First-principles data

cubic GaN, doped with 10^19 cm⁻³ Mg, grown at 750 °C with anion share 0.7 by r2SCAN -> Fermi level at 300 K 0.0862 eV, acceptor binding energy 0.127 eV
ZnO grown in a hydrogen ambient (10^−0.5 bar, 400 °C, anion share 0.9) with Li at a doping level of 10^18.3 cm⁻³ and given a post-growth anneal at 400 °C by r2SCAN (remark: hydrogen from H2 or its compound with the anion, whichever gives it the lower chemical potential) -> Fermi level at 300 K 0.164 eV, solid solubility as log10(atoms/cm³) 19.22, supersaturation of the dopant -0.189 eV